Crystal & Symmetry & Functional & Remark & Mixing enthalpy with respect to P-3m1 PdTe2 and P-3m1 PdSe2 [meV/atom] \\
\hline
trigonal Pd4Te5Se3 & No. 156 & PBE & doubtful: it includes the strain energy of another functional's geometry & -9.566 \\